{"formula": "Cu2MgO3(010) surface", "sg": "Pmmn", "case": "18.7 Å film", "xc": "r²SCAN", "electron work function [eV]": 5.53}
{"formula": "B4TaW2(100) surface", "sg": "Immm", "case": "7.7 Å film", "xc": "rev-vdW-DF2", "electron work function [eV]": 4.88}
{"formula": "Cs2TaBr6", "sg": "Fm-3m", "case": "(110) surface, 15.1 Å film", "xc": "rev-vdW-DF2", "electron work function [eV]": 3.96}
{"formula": "AuPd2V(11-20) surface", "sg": "R3m", "case": "6.9 Å film", "xc": "r²SCAN", "electron work function [eV]": 4.55}
{"formula": "PtB (platinum monoboride)", "sg": "I4/mmm", "case": "(100) surface plane, 9.5 Å film", "xc": "LDA", "electron work function [eV]": 5.34}
{"formula": "CuIrMg3(001) surface", "sg": "Cmcm", "case": "8.9 Å film", "xc": "HSE06", "electron work function [eV]": 3.82}
{"formula": "Sc4Rh2CuZn", "sg": "R-3m", "case": "(10-10) surface, 6.6 Å film", "xc": "WC", "electron work function [eV]": 2.92}
{"formula": "Mo3Ta4(0001) surface", "sg": "R-3m", "case": "6.5 Å film", "xc": "optB88-vdW", "electron work function [eV]": 3.96}